First-principles data

1. Ba2MgSe2F2 (P-4m2), on the lattice of Ba2CdSe2F2: DFT (r2SCAN) polycrystalline shear modulus in the Voigt-Reuss-Hill approximation 24.40 GPa, isotropic Young's modulus in the Voigt–Reuss–Hill (VRH) scheme 61.91 GPa, elastic stiffness constant C11 89.56 GPa, elastic stiffness constant C12 16.97 GPa, elastic stiffness constant C13 33.11 GPa
2. SrHfTeO6 (P312, trigonal): N12 polycrystalline shear modulus in the Voigt-Reuss-Hill approximation 45.62 GPa, isotropic Young's modulus in the Voigt–Reuss–Hill (VRH) scheme 118.0 GPa, elastic stiffness constant C11 222.9 GPa, elastic stiffness constant C12 109.3 GPa, elastic stiffness constant C13 49.98 GPa
3. Sc4BSb2 (I4/mmm, tetragonal): SevenNet-0 (machine-learned potential) polycrystalline shear modulus in the Voigt-Reuss-Hill approximation 29.30 GPa, isotropic Young's modulus in the Voigt–Reuss–Hill (VRH) scheme 77.70 GPa, elastic stiffness constant C11 126.4 GPa, elastic stiffness constant C12 34.90 GPa, elastic stiffness constant C13 51.92 GPa, elastic stiffness constant C33 144.3 GPa
4. In5N4As (R3m): MACE-MPA-0 (machine-learned potential) polycrystalline shear modulus in the Voigt-Reuss-Hill approximation 33.23 GPa, isotropic Young's modulus in the Voigt–Reuss–Hill (VRH) scheme 88.98 GPa, elastic stiffness constant C11 138.8 GPa, elastic stiffness constant C12 62.25 GPa, elastic stiffness constant C13 65.75 GPa, elastic stiffness constant C33 165.3 GPa
5. NbTi2O6 (P-31m, trigonal): MACE-MPA-0 (machine-learned potential) polycrystalline shear modulus in the Voigt-Reuss-Hill approximation 84.00 GPa, isotropic Young's modulus in the Voigt–Reuss–Hill (VRH) scheme 220.3 GPa, elastic stiffness constant C11 313.7 GPa, elastic stiffness constant C12 147.2 GPa, elastic stiffness constant C13 142.0 GPa, elastic stiffness constant C33 267.2 GPa
6. Mg2PtAl (P6_3/mmc, hexagonal): EAM (force field) polycrystalline shear modulus in the Voigt-Reuss-Hill approximation 13.47 GPa, isotropic Young's modulus in the Voigt–Reuss–Hill (VRH) scheme 37.21 GPa, elastic stiffness constant C11 92.51 GPa, elastic stiffness constant C12 74.34 GPa, elastic stiffness constant C13 43.53 GPa, elastic stiffness constant C33 43.02 GPa
7. C5H2BrI2N (P2_1/c, monoclinic): rVV10 polycrystalline shear modulus in the Voigt-Reuss-Hill approximation 6.65 GPa, isotropic Young's modulus in the Voigt–Reuss–Hill (VRH) scheme 17.45 GPa, VRH Poisson's ratio 0.312
8. MnLi4Au (Cmmm, orthorhombic): SevenNet-l3i5 (machine-learned potential) (remark: not the ground state) polycrystalline shear modulus in the Voigt-Reuss-Hill approximation 19.33 GPa, isotropic Young's modulus in the Voigt–Reuss–Hill (VRH) scheme 51.51 GPa, highest Γ-point phonon frequency of the simulation cell 402.9 cm-1, VRH Poisson's ratio 0.332, longitudinal sound speed in the polycrystalline material 3.909 km s⁻¹, transverse wave speed c_T in a polycrystalline solid 1.959 km s⁻¹
9. Pb4Sn2S3Se3 (Cm, monoclinic): PET-OMAD-S (machine-learned potential) polycrystalline shear modulus in the Voigt-Reuss-Hill approximation 22.31 GPa, isotropic Young's modulus in the Voigt–Reuss–Hill (VRH) scheme 57.56 GPa, VRH Poisson's ratio 0.290, longitudinal sound speed in the polycrystalline material 3.208 km s⁻¹, transverse wave speed c_T in a polycrystalline solid 1.744 km s⁻¹, Debye temperature from elastic constants 194.5 K
10. BaMoSe4 (I4_1/a, tetragonal): PET-MAD-S 1.6 (machine-learned potential) polycrystalline shear modulus in the Voigt-Reuss-Hill approximation 7.01 GPa, isotropic Young's modulus in the Voigt–Reuss–Hill (VRH) scheme 19.43 GPa, elastic stiffness constant C11 42.88 GPa, elastic stiffness constant C12 22.11 GPa, elastic stiffness constant C13 21.69 GPa, elastic stiffness constant C33 37.95 GPa
11. Ba2LiAg3Al4 (P-4m2): PET-OMat-S (machine-learned potential) polycrystalline shear modulus in the Voigt-Reuss-Hill approximation 9.60 GPa, isotropic Young's modulus in the Voigt–Reuss–Hill (VRH) scheme 26.84 GPa, elastic stiffness constant C11 74.50 GPa, elastic stiffness constant C12 15.87 GPa, elastic stiffness constant C13 41.25 GPa, elastic stiffness constant C33 47.95 GPa
12. AuPbSb (F-43m, cubic), cell parameters taken from AuSnSb: PET-OMat-S (machine-learned potential) polycrystalline shear modulus in the Voigt-Reuss-Hill approximation 10.70 GPa, isotropic Young's modulus in the Voigt–Reuss–Hill (VRH) scheme 30.75 GPa, elastic stiffness constant C11 113.2 GPa, elastic stiffness constant C12 66.08 GPa, elastic stiffness constant C44 5.90 GPa, VRH Poisson's ratio 0.437
13. BaYMn4P4 (P4/mmm, tetragonal), under 3 GPa pressure: MACE-MPA-0 (machine-learned potential) polycrystalline shear modulus in the Voigt-Reuss-Hill approximation 56.89 GPa, isotropic Young's modulus in the Voigt–Reuss–Hill (VRH) scheme 145.8 GPa, elastic stiffness constant C11 194.1 GPa, elastic stiffness constant C12 84.31 GPa, elastic stiffness constant C13 84.46 GPa, elastic stiffness constant C33 127.2 GPa
14. RbNiO6I (P312, trigonal), cell parameters taken from KNiO6I: PET-OMAD-S (machine-learned potential) polycrystalline shear modulus in the Voigt-Reuss-Hill approximation 34.09 GPa, isotropic Young's modulus in the Voigt–Reuss–Hill (VRH) scheme 88.65 GPa, elastic stiffness constant C11 175.8 GPa, elastic stiffness constant C12 77.40 GPa, elastic stiffness constant C13 38.73 GPa, elastic stiffness constant C33 77.64 GPa
15. RbPrTe2 (R-3m, rhombohedral): SevenNet-0 (machine-learned potential) polycrystalline shear modulus in the Voigt-Reuss-Hill approximation 9.99 GPa, isotropic Young's modulus in the Voigt–Reuss–Hill (VRH) scheme 25.92 GPa, elastic stiffness constant C11 40.84 GPa, elastic stiffness constant C12 15.74 GPa, elastic stiffness constant C13 13.97 GPa, elastic stiffness constant C33 27.47 GPa
16. Rb2CaBr2I2 (I4/mmm), on the lattice of Rb2CaCl2I2: PET-MAD-S 1.6 (machine-learned potential) polycrystalline shear modulus in the Voigt-Reuss-Hill approximation 7.44 GPa, isotropic Young's modulus in the Voigt–Reuss–Hill (VRH) scheme 20.18 GPa, elastic stiffness constant C11 62.68 GPa, elastic stiffness constant C12 14.17 GPa, elastic stiffness constant C13 8.09 GPa, elastic stiffness constant C33 34.69 GPa